Relaxed structures from a DFT study of Fe on Si's site at the Si core of the 90° Shockley partial in SiC (F-43m)

They can include metastable forms and reference structures, such as a clean host or a free molecule. Learned potentials proposed many of the starting structures, and made any amorphous part.

The defect in the dipole's cell (C288FeSi287, charge +3, net moment 3 μB), relaxed in r2SCAN:
576
Lattice="15.0888 -15.1411 0.0158 16.9147 15.1411 -0.0209 0 0 12.3218" pbc="T T T"
C 8.441 -7.885 0.014
Si 15.608 -7.257 0.005
C 15.64 -5.363 0.008
C 20.929 -5.385 0.009
Si 22.701 -4.784 0.025
Si 6.608 -4.702 0.008
Si 17.431 -4.738 0.005
C 22.752 -2.901 0.025
C 27.85 -2.913 0.004
C 17.53 -2.847 0.004
Si 14.013 -2.205 0.001
Si 8.351 -2.145 0.019
C 14.245 -0.308 0.006
C 16.27 2.215 0.003
C 27.276 2.158 -0.001
C 11.044 2.329 0.018
Si 18.086 2.846 -0.003
Si 12.834 2.916 0.021
C 18.154 4.735 0.002
C 23.55 4.678 0.026
C 12.859 4.766 0.013
Si 25.354 5.323 0.001
Si 9.35 5.4 0.007
Si 14.636 5.386 0.008
Si 19.955 5.354 0.004
C 9.344 7.244 0.007
C 14.636 7.257 0.007
C 19.97 7.254 -0.001
Si 11.108 7.863 0.026
Si 16.405 7.892 -0.001
Si 21.76 7.883 0.003
C 11.084 9.719 0.05
C 16.367 9.777 -0.007
C 21.74 9.795 -0.009
Si 12.831 10.362 0.005
Si 18.132 10.41 -0.012
C 7.986 -0.252 0.098
Si 10.993 0.521 0.056
Si 23.548 2.752 0.063
Si 24.524 -2.321 0.169
C 25.059 -0.498 0.603
C 26.595 -0.491 1.31
C 13.066 -12.933 1.535
Si 14.826 -12.295 1.535
C 14.747 -10.405 1.541
C 20.04 -10.364 1.526
Si 11.133 -9.806 1.547
Si 16.512 -9.773 1.539
C 11.128 -7.882 1.545
C 16.494 -7.886 1.544
C 21.782 -7.881 1.541
Si 12.927 -7.255 1.547
Si 18.264 -7.255 1.542
C 18.291 -5.373 1.545
C 7.549 -5.306 1.545
C 12.955 -5.344 1.548
Si 20.067 -4.755 1.548
Si 9.361 -4.688 1.528
Si 14.766 -4.732 1.547
C 20.145 -2.872 1.542
C 3.838 -2.813 1.544
C 9.41 -2.755 1.496
C 14.858 -2.832 1.547
Si 11.293 -2.181 1.534
Si 16.687 -2.21 1.541
Si 5.615 -2.15 1.549
C 22.168 -0.384 1.489
C 5.344 -0.256 1.522
C 16.911 -0.32 1.529
Si 3.484 0.349 1.517
Si 18.756 0.311 1.5
Si 30.188 0.314 1.494
C 3.276 2.229 1.514
C 18.955 2.197 1.53
Si 26.275 2.724 1.547
Si 20.798 2.802 1.533
Si 4.984 2.918 1.505
Si 15.43 2.859 1.547
C 15.493 4.739 1.546
C 20.846 4.706 1.541
C 26.247 4.664 1.535
Si 6.697 5.411 1.519
Si 17.28 5.372 1.542
C 22.667 7.248 1.546
C 17.292 7.26 1.54
Si 19.075 7.89 1.537
C 13.717 9.752 1.547
C 19.046 9.788 1.53
Si 15.467 10.399 1.533
Si 20.824 10.426 1.53
C 15.379 12.284 1.516
Si 17.117 12.931 1.51
C 16.916 14.824 1.489
Si 23.549 -7.284 1.557
Si 7.543 -7.246 1.557
C 23.544 -5.442 1.562
Si 25.294 -4.831 1.627
Si 21.923 -2.273 1.554
Si 26.968 -2.325 1.551
C 11.609 -0.284 1.556
Si 13.461 0.354 1.553
C 13.633 2.228 1.551
C 8.433 2.336 1.556
Si 10.198 2.939 1.579
C 10.217 4.78 1.553
Si 22.656 5.321 1.565
Si 11.99 5.389 1.558
C 11.989 7.244 1.561
Si 13.751 7.879 1.55
C 25.265 -2.991 1.715
Si 8.334 0.526 1.689
C 24.387 2.105 1.654
Si 23.921 0.231 1.867
C 2.643 -0.306 3.047
C 29.293 -0.333 2.997
Si 0.832 0.325 3.047
Si 21.338 0.267 3.018
Si 27.409 0.266 2.955
Si 14.471 12.92 3.048
C 15.726 -12.926 3.075
Si 17.469 -12.283 3.077
C 12.056 -10.419 3.084
C 17.403 -10.402 3.081
Si 13.838 -9.782 3.083
Si 19.151 -9.755 3.081
C 8.442 -7.89 3.094
C 13.823 -7.882 3.086
C 19.136 -7.889 3.084
Si 15.608 -7.258 3.085
Si 20.896 -7.268 3.086
Si 10.235 -7.242 3.088
C 15.639 -5.364 3.087
C 20.904 -5.416 3.088
C 10.253 -5.311 3.084
Si 22.67 -4.841 3.095
Si 6.65 -4.658 3.089
Si 12.072 -4.709 3.092
Si 17.429 -4.74 3.086
C 22.675 -3.018 3.09
C 27.853 -2.899 3.098
C 12.143 -2.795 3.099
C 17.523 -2.85 3.083
C 6.655 -2.671 3.081
Si 2.871 -2.2 3.071
Si 8.594 -2.152 3.075
Si 14.004 -2.198 3.093
Si 19.321 -2.227 3.079
C 9.149 -0.317 3.07
C 14.232 -0.307 3.103
C 19.534 -0.339 3.057
Si 16.081 0.328 3.081
Si 10.868 0.364 3.139
Si 6.005 0.533 3.107
C 11.02 2.238 3.092
C 16.274 2.211 3.081
C 21.657 2.153 3.095
C 27.252 2.164 3.058
C 5.822 2.372 3.063
Si 18.088 2.841 3.075
Si 29.041 2.82 3.052
Si 12.796 2.87 3.097
Si 7.555 3.014 3.074
C 12.847 4.74 3.092
C 18.157 4.733 3.078
C 23.547 4.677 3.125
C 7.578 4.836 3.068
Si 25.354 5.319 3.083
Si 9.345 5.417 3.089
Si 14.624 5.372 3.088
Si 19.959 5.355 3.081
C 14.631 7.248 3.087
C 9.343 7.259 3.088
C 19.978 7.262 3.077
Si 11.111 7.859 3.107
Si 16.4 7.886 3.08
Si 21.772 7.896 3.081
C 11.094 9.705 3.131
C 16.364 9.772 3.073
C 21.765 9.825 3.07
Si 12.831 10.365 3.093
Si 18.127 10.406 3.067
C 18.034 12.297 3.053
Si 23.537 2.753 3.183
Si 24.357 -2.344 3.267
C 23.842 -0.512 3.731
Si 8.151 0.534 4.341
C 22.3 -0.503 4.404
C 26.74 -0.378 4.541
C 13.049 -12.936 4.614
Si 14.817 -12.3 4.618
C 14.742 -10.409 4.624
C 20.034 -10.36 4.634
Si 11.152 -9.784 4.629
Si 16.508 -9.775 4.625
C 11.138 -7.87 4.629
C 16.491 -7.888 4.627
C 21.779 -7.867 4.632
Si 18.261 -7.259 4.628
Si 23.548 -7.27 4.643
Si 7.542 -7.248 4.633
Si 12.933 -7.249 4.628
C 18.286 -5.379 4.628
C 23.546 -5.423 4.647
C 7.547 -5.311 4.629
C 12.961 -5.343 4.63
Si 20.061 -4.769 4.628
Si 9.357 -4.685 4.64
Si 14.768 -4.731 4.628
C 20.131 -2.896 4.623
C 3.815 -2.83 4.607
C 14.864 -2.835 4.63
Si 21.905 -2.329 4.612
Si 26.964 -2.268 4.628
Si 5.58 -2.159 4.602
Si 16.687 -2.208 4.624
C 5.21 -0.277 4.595
C 16.907 -0.32 4.619
Si 3.431 0.341 4.6
Si 18.731 0.314 4.602
Si 30.161 0.311 4.558
C 3.261 2.229 4.607
C 13.633 2.223 4.633
C 18.943 2.202 4.617
C 8.432 2.338 4.574
Si 20.777 2.815 4.619
Si 26.346 2.804 4.632
Si 4.97 2.92 4.618
Si 10.196 2.921 4.619
Si 15.427 2.853 4.624
C 15.493 4.736 4.625
C 20.839 4.715 4.625
C 26.283 4.709 4.618
C 10.217 4.774 4.62
Si 22.649 5.332 4.646
Si 6.691 5.427 4.614
Si 11.988 5.384 4.634
Si 17.279 5.367 4.62
C 11.989 7.242 4.642
C 17.29 7.256 4.618
C 22.664 7.252 4.626
Si 13.752 7.875 4.628
Si 19.072 7.884 4.617
C 13.719 9.745 4.626
C 19.04 9.779 4.607
Si 15.465 10.399 4.611
Si 20.815 10.415 4.606
C 15.374 12.288 4.594
Si 17.113 12.931 4.588
C 16.903 14.825 4.563
Si 25.303 -4.818 4.684
C 25.28 -2.969 4.738
C 9.398 -2.755 4.657
Si 11.283 -2.161 4.669
C 11.568 -0.269 4.727
Si 13.422 0.347 4.666
C 24.562 2.14 4.738
Si 24.992 0.259 4.95
C 7.787 -0.28 5.943
Si 21.511 0.258 6.046
C 6.52 -2.815 6.149
Si 8.299 -2.14 6.104
C 19.621 -0.341 6.102
C 29.373 -0.337 6.116
Si 0.823 0.322 6.141
Si 27.575 0.264 6.075
Si 6.023 0.358 6.127
C 5.882 2.249 6.13
C 21.689 2.154 6.136
Si 29.051 2.829 6.149
Si 7.581 2.958 6.12
C 7.581 4.801 6.139
C 21.729 9.781 6.149
Si 18.126 10.405 6.146
C 18.032 12.296 6.132
Si 14.476 12.911 6.136
C 15.723 -12.928 6.161
Si 17.468 -12.287 6.166
C 12.059 -10.414 6.169
C 17.404 -10.402 6.168
Si 13.84 -9.779 6.167
Si 19.153 -9.75 6.173
C 8.442 -7.887 6.175
C 13.824 -7.881 6.168
C 19.143 -7.878 6.173
Si 15.609 -7.256 6.168
Si 20.908 -7.253 6.175
Si 10.236 -7.244 6.173
C 15.64 -5.362 6.169
C 20.928 -5.383 6.175
C 10.259 -5.316 6.174
Si 22.701 -4.783 6.187
Si 6.594 -4.713 6.162
Si 12.079 -4.715 6.175
Si 17.431 -4.737 6.168
C 22.753 -2.9 6.186
C 27.85 -2.912 6.164
C 12.166 -2.812 6.188
C 17.529 -2.846 6.164
Si 2.87 -2.206 6.151
Si 14.017 -2.201 6.176
Si 19.333 -2.224 6.155
C 2.641 -0.313 6.152
C 14.269 -0.312 6.179
Si 16.086 0.327 6.159
C 16.276 2.212 6.162
C 27.276 2.158 6.161
C 11.06 2.335 6.169
Si 18.085 2.843 6.156
Si 23.548 2.751 6.223
Si 12.824 2.905 6.167
C 18.153 4.732 6.161
C 23.55 4.677 6.186
C 12.865 4.765 6.172
Si 25.354 5.322 6.161
Si 9.344 5.41 6.154
Si 14.634 5.384 6.165
Si 19.953 5.35 6.163
C 19.966 7.248 6.159
C 9.343 7.253 6.162
C 14.636 7.257 6.167
Si 11.108 7.867 6.182
Si 16.403 7.89 6.159
Si 21.755 7.876 6.162
C 11.084 9.723 6.209
C 16.364 9.775 6.152
Si 12.831 10.363 6.164
Si 24.525 -2.32 6.33
Si 10.864 0.498 6.319
C 25.06 -0.498 6.763
Si 8.698 0.514 7.347
C 26.596 -0.491 7.471
C 22.167 -0.384 7.649
C 8.474 2.346 7.624
C 13.065 -12.935 7.701
Si 14.825 -12.297 7.703
C 14.746 -10.407 7.706
C 20.05 -10.396 7.704
Si 11.133 -9.807 7.711
Si 16.511 -9.774 7.707
C 11.129 -7.883 7.712
C 16.494 -7.886 7.708
C 21.784 -7.893 7.714
Si 12.929 -7.257 7.71
Si 18.264 -7.255 7.71
Si 23.549 -7.287 7.717
Si 7.542 -7.247 7.714
C 18.291 -5.372 7.709
C 23.544 -5.444 7.724
C 7.54 -5.309 7.703
C 12.96 -5.35 7.715
Si 20.067 -4.755 7.713
Si 9.343 -4.651 7.691
Si 14.769 -4.734 7.712
C 20.145 -2.871 7.704
C 3.805 -2.838 7.695
C 14.867 -2.835 7.716
C 9.355 -2.658 7.666
Si 21.923 -2.273 7.716
Si 26.968 -2.325 7.712
Si 5.57 -2.192 7.689
Si 11.293 -2.153 7.716
Si 16.693 -2.208 7.704
C 5.315 -0.3 7.697
C 16.926 -0.319 7.69
Si 3.483 0.33 7.693
Si 13.496 0.348 7.728
Si 18.762 0.311 7.66
Si 30.187 0.313 7.662
C 3.287 2.217 7.686
C 13.649 2.23 7.708
C 18.958 2.197 7.69
Si 26.274 2.723 7.708
Si 20.799 2.801 7.693
Si 5.014 2.872 7.678
Si 15.438 2.86 7.701
Si 10.205 2.991 7.673
C 15.497 4.741 7.705
C 20.846 4.704 7.702
C 26.247 4.664 7.697
C 10.227 4.819 7.703
Si 22.656 5.319 7.725
Si 6.704 5.392 7.688
Si 11.998 5.407 7.705
Si 17.281 5.37 7.7
C 22.665 7.244 7.706
C 11.993 7.257 7.719
C 17.289 7.257 7.7
Si 13.754 7.886 7.707
Si 19.069 7.883 7.697
C 13.718 9.757 7.708
C 19.034 9.777 7.689
Si 15.467 10.401 7.693
Si 20.808 10.407 7.685
C 15.378 12.284 7.678
Si 17.116 12.93 7.673
C 16.914 14.822 7.664
Si 25.294 -4.831 7.787
C 11.7 -0.285 7.776
C 24.386 2.105 7.815
C 25.265 -2.991 7.876
Si 23.921 0.231 8.027
C 8.113 -0.2 9.023
Si 27.408 0.265 9.118
C 15.736 -12.929 9.241
Si 17.482 -12.291 9.24
C 12.055 -10.421 9.246
C 17.407 -10.409 9.244
Si 13.837 -9.784 9.245
Si 19.158 -9.771 9.243
C 13.824 -7.886 9.248
C 19.138 -7.899 9.247
Si 15.608 -7.259 9.247
Si 10.23 -7.235 9.247
C 15.642 -5.366 9.249
C 10.244 -5.285 9.241
Si 6.613 -4.697 9.241
Si 17.431 -4.739 9.248
C 6.561 -2.774 9.229
C 17.528 -2.849 9.246
Si 2.873 -2.209 9.235
Si 19.324 -2.226 9.241
Si 8.366 -2.112 9.194
C 2.664 -0.317 9.229
C 19.539 -0.337 9.22
C 29.29 -0.335 9.162
Si 0.844 0.321 9.22
Si 16.116 0.33 9.246
Si 21.341 0.267 9.18
Si 6.189 0.382 9.197
Si 10.976 0.522 9.24
C 5.919 2.244 9.212
C 16.28 2.214 9.243
C 27.251 2.163 9.221
C 11.055 2.337 9.226
Si 18.093 2.843 9.235
Si 29.04 2.818 9.215
Si 7.625 2.904 9.183
Si 12.838 2.918 9.231
C 18.157 4.732 9.24
C 7.604 4.768 9.231
C 12.862 4.771 9.248
Si 25.354 5.32 9.244
Si 9.348 5.413 9.24
Si 14.638 5.388 9.243
Si 19.958 5.35 9.241
C 14.636 7.258 9.247
C 19.971 7.252 9.237
Si 16.404 7.891 9.24
Si 21.761 7.881 9.241
C 16.364 9.774 9.234
C 21.74 9.796 9.228
Si 18.127 10.405 9.228
C 18.034 12.295 9.217
Si 14.471 12.919 9.21
C 8.44 -7.886 9.254
Si 20.899 -7.278 9.251
C 20.905 -5.422 9.252
Si 22.67 -4.845 9.257
Si 12.074 -4.712 9.251
C 22.675 -3.021 9.252
C 27.853 -2.899 9.26
C 12.146 -2.802 9.262
Si 14.015 -2.201 9.257
C 14.28 -0.306 9.271
C 21.658 2.154 9.257
Si 23.537 2.753 9.345
C 23.547 4.678 9.287
C 9.342 7.256 9.25
Si 11.112 7.86 9.265
C 11.093 9.705 9.292
Si 12.831 10.366 9.254
Si 24.357 -2.346 9.428
C 23.842 -0.514 9.892
C 22.301 -0.504 10.566
C 26.738 -0.379 10.702
C 5.37 -0.291 10.738
Si 30.163 0.31 10.72
Fe 8.908 0.39 10.73
C 16.906 14.822 10.726
C 13.051 -12.938 10.775
Si 14.819 -12.301 10.777
C 14.742 -10.41 10.784
C 20.055 -10.395 10.779
Si 11.151 -9.784 10.787
Si 16.509 -9.777 10.782
C 11.138 -7.869 10.783
C 16.491 -7.89 10.786
C 21.787 -7.893 10.791
Si 12.934 -7.252 10.786
Si 18.261 -7.259 10.784
Si 23.55 -7.28 10.806
Si 7.54 -7.247 10.796
C 18.286 -5.38 10.788
C 23.546 -5.43 10.81
C 7.537 -5.308 10.787
C 12.964 -5.348 10.786
Si 20.061 -4.769 10.788
Si 25.303 -4.821 10.847
Si 9.336 -4.662 10.781
Si 14.772 -4.735 10.788
C 20.132 -2.896 10.785
C 3.822 -2.831 10.777
C 14.871 -2.838 10.79
C 9.342 -2.663 10.773
Si 21.906 -2.33 10.774
Si 26.962 -2.269 10.789
Si 5.592 -2.185 10.77
Si 11.251 -2.185 10.792
Si 16.694 -2.209 10.786
C 11.483 -0.27 10.812
C 16.922 -0.319 10.787
Si 3.513 0.335 10.751
Si 18.741 0.315 10.767
Si 13.506 0.391 10.792
C 3.301 2.219 10.759
C 13.631 2.249 10.788
C 18.945 2.203 10.78
C 8.496 2.293 10.752
Si 20.779 2.816 10.782
Si 26.345 2.804 10.793
Si 5.026 2.875 10.752
Si 15.443 2.868 10.783
Si 10.23 2.955 10.776
C 15.495 4.745 10.785
C 20.839 4.716 10.787
C 26.282 4.71 10.779
C 10.223 4.793 10.785
Si 22.649 5.332 10.808
Si 6.711 5.389 10.765
Si 12 5.396 10.792
Si 17.284 5.372 10.781
C 11.99 7.247 10.804
C 17.292 7.259 10.78
C 22.662 7.252 10.788
Si 13.755 7.879 10.789
Si 19.073 7.884 10.778
C 13.72 9.747 10.788
C 19.04 9.78 10.77
Si 15.467 10.401 10.773
Si 20.816 10.411 10.768
C 15.377 12.289 10.757
Si 17.117 12.931 10.752
C 25.279 -2.972 10.9
C 24.561 2.14 10.899
Si 24.991 0.258 11.111
Si 21.513 0.258 12.209
Si 27.573 0.264 12.235
C 15.732 -12.928 12.313
Si 17.478 -12.287 12.31
C 12.059 -10.413 12.327
C 17.408 -10.403 12.318
Si 13.84 -9.779 12.326
Si 19.157 -9.752 12.312
C 13.823 -7.881 12.328
C 19.144 -7.879 12.321
Si 20.909 -7.255 12.326
Si 10.235 -7.244 12.322
C 10.256 -5.312 12.31
Si 12.078 -4.719 12.322
C 6.553 -2.786 12.322
C 12.157 -2.807 12.316
Si 2.887 -2.201 12.316
Si 19.334 -2.224 12.317
C 2.679 -0.309 12.293
C 19.624 -0.341 12.267
C 29.371 -0.338 12.275
Si 0.839 0.323 12.29
Si 16.091 0.331 12.317
Si 6.131 0.386 12.274
C 21.689 2.155 12.298
C 5.902 2.254 12.301
Si 29.051 2.829 12.307
Si 7.605 2.917 12.305
C 7.598 4.772 12.305
C 18.044 12.302 12.297
Si 14.476 12.91 12.297
